DFT results

[hybrid DFT (HSE06)] Fe6Ir2RhAu3 (C2/m): N(E) within ~0.4 eV of E_F = 0.261 states/eV per atom, spin polarization near E_F = -41.35 %, max. atomic spin moment m_s = 3.557 Bohr magnetons, ΔH_mix relative to Fe2RhAu (P4/mmm) and Fe2IrAu (P4/mmm) = -29.36 meV per atom
[MS1] Sc2SbS (C2/m): N(E) within ~0.4 eV of E_F = 0.433 states/eV per atom
[hybrid DFT (HSE06)] Y6Ge3Se2S (C2/m), +1.5% biaxial strain in the (001) plane: N(E) within ~0.4 eV of E_F = 0.143 states/eV per atom, total energy per atom referenced to zero strain = 4.559 meV per atom, mean biaxial stress (tension positive) = 1.988 GPa
[rVV10] CdAsBr (P21/m): N(E) within ~0.4 eV of E_F = 0.070 states/eV per atom, frequency of the highest optical mode at Γ in the computed cell = 250.2 cm-1
[DFT (r2SCAN)] CoIr3 (P4/mmm): N(E) within ~0.4 eV of E_F = 1.056 states/eV per atom, frequency of the highest optical mode at Γ in the computed cell = 228.3 cm-1, max. atomic spin moment m_s = 1.951 Bohr magnetons
[DFT (LDA)] Sr2Pd2Au2Si3Ge (C2): N(E) within ~0.4 eV of E_F = 0.441 states/eV per atom, ΔH_mix relative to SrPdAuSi2 (I-4m2) and SrPdAuGe2 (I-4m2) = -1.921 meV per atom
[LAK] Sn3Pb (Pm-3m) (remark: doubtful): N(E) within ~0.4 eV of E_F = 0.486 states/eV per atom
[MS-PBEl] Zr8Co2NiPd (P422): N(E) within ~0.4 eV of E_F = 1.196 states/eV per atom
[hybrid DFT (HSE06)] MoNb2AlC2 (P3m1): N(E) within ~0.4 eV of E_F = 0.348 states/eV per atom
[DFT (r2SCAN)] YLuB2 (P-1): N(E) within ~0.4 eV of E_F = 0.571 states/eV per atom, frequency of the highest optical mode at Γ in the computed cell = 932.7 cm-1, ΔH_mix relative to YB (Cmcm) and LuB (Cmcm) = 5.959 meV per atom
[DFT (r2SCAN)] Hf4ZrS9Te (P3m1): N(E) within ~0.4 eV of E_F = 0.173 states/eV per atom
[r²SCAN+D3(BJ)-ATM] HfTa2Mo3C6 (P4/mmm): N(E) within ~0.4 eV of E_F = 0.434 states/eV per atom
[DFT-PBEsol] CoRh3Fe2Ga2 (Fmmm): N(E) within ~0.4 eV of E_F = 0.771 states/eV per atom, spin polarization near E_F = -53.36 %, Hill shear modulus = 84.90 GPa, VRH-averaged elastic modulus E = 225.0 GPa, frequency of the highest optical mode at Γ in the computed cell = 287.4 cm-1, max. atomic spin moment m_s = 3.022 Bohr magnetons
[HISS] Ti3Mo2WGe2Si (Amm2): N(E) within ~0.4 eV of E_F = 0.453 states/eV per atom, Hill shear modulus = 91.94 GPa, VRH-averaged elastic modulus E = 240.4 GPa, frequency of the highest optical mode at Γ in the computed cell = 467.1 cm-1, ΔH_mix relative to Ti3Mo3Ge2Si (P-62m) and Ti3W3Ge2Si (P-62m) = -1.893 meV per atom, Poisson's ratio (Voigt–Reuss–Hill average) = 0.307
[vdW-DF3-opt1] Sn2S2SeTe (P1): N(E) within ~0.4 eV of E_F = 0.240 states/eV per atom
[rev-vdW-DF2] Hf2AlC (C2/m): N(E) within ~0.4 eV of E_F = 0.327 states/eV per atom
[SG4] Hf2ZrIn9 (Fmmm): N(E) within ~0.4 eV of E_F = 0.367 states/eV per atom, ΔH_mix relative to ZrIn3 (I4/mmm) and HfIn3 (I4/mmm) = -0.359 meV per atom
[PBEsol+SOC] Co2Pt8ZnCd (I4/mmm): N(E) within ~0.4 eV of E_F = 0.870 states/eV per atom, max. atomic spin moment m_s = 1.945 Bohr magnetons, magnitude of the largest atomic orbital magnetic moment = 0.062 Bohr magnetons
[HISS] SrCa3Pt4Ga2 (C2): N(E) within ~0.4 eV of E_F = 0.325 states/eV per atom, ΔH_mix relative to Ca2Pt2Ga (Immm) and Sr2Pt2Ga (Immm) = 6.921 meV per atom
[DFT-PBEsol] Re4S4Te3Se (R3m): N(E) within ~0.4 eV of E_F = 0.168 states/eV per atom
[mTASK] Sc2Ge2Te7 (C2/m): N(E) within ~0.4 eV of E_F = 0.313 states/eV per atom
[rev-vdW-DF2] In4AlGaN4Sb2 (P1): N(E) within ~0.4 eV of E_F = 0.222 states/eV per atom
[hybrid DFT (HSE06)] HfTiZr6Pd4 (I4mm): N(E) within ~0.4 eV of E_F = 0.552 states/eV per atom, ΔH_mix relative to HfZr3Pd2 (P4mm) and TiZr3Pd2 (P4mm) = 3.653 meV per atom
[optB86b-vdW] Sr4InGa5Si2 (Imm2): N(E) within ~0.4 eV of E_F = 0.400 states/eV per atom
[DFT-PBEsol] Y6Zn3AlGa2 (Immm), +1.2% uniaxial strain along [001]: N(E) within ~0.4 eV of E_F = 0.644 states/eV per atom, total energy per atom referenced to zero strain = 1.059 meV per atom, σ (uniaxial, tension positive) = 1.304 GPa
[vdW-DF-cx] InGa2 (I4_1/amd): N(E) within ~0.4 eV of E_F = 0.429 states/eV per atom
[HSEsol] IrRhPt10 (I4/mmm): N(E) within ~0.4 eV of E_F = 1.084 states/eV per atom
[HSE03] Ti4MoPt (P4/mmm): N(E) within ~0.4 eV of E_F = 1.025 states/eV per atom
[DFT-PBEsol] Cu2ZnGeSe2STe (P1): N(E) within ~0.4 eV of E_F = 0.129 states/eV per atom, frequency of the highest optical mode at Γ in the computed cell = 314.3 cm-1, ΔH_mix relative to Cu2ZnGeS3Te (Cm) and Cu2ZnGeSe3Te (Cm) = 3.221 meV per atom
[r²SCAN+SOC] BaSr3Ni4Si4 (I4mm), at 1 GPa: N(E) within ~0.4 eV of E_F = 0.638 states/eV per atom
[DFT (r2SCAN)] TiRh2Sn (Fmmm): N(E) within ~0.4 eV of E_F = 0.552 states/eV per atom
[DFT-PBEsol] ordered Si0.125Ge0.875 (R3): N(E) within ~0.4 eV of E_F = 0.238 states/eV per atom, frequency of the highest optical mode at Γ in the computed cell = 340.6 cm-1, ΔE_mix vs. Ia-3 Si and Ia-3 Ge = 8.009 meV per atom